Au$_{2}$Hf (No. 139); RPBE; cell volume per atom: 19.2 Å^3/atom
MnB$_{4}$ (manganese tetraboride) (No. 14); RPBE; E$_{f}$: -0.28 eV/atom
A15 V3Ge (Pm-3n); revPBE+D3; E$_{f}$: -0.41 eV/atom [experiment: formation enthalpy -141.2 kJ/mol (cubic, 298 K)]
Co2B (I4/mcm); DFT (PBEsol); magnetization M: 0.61 μB/atom [experiment: saturation moment per atom 0.507 μB (printed per 3d atom)]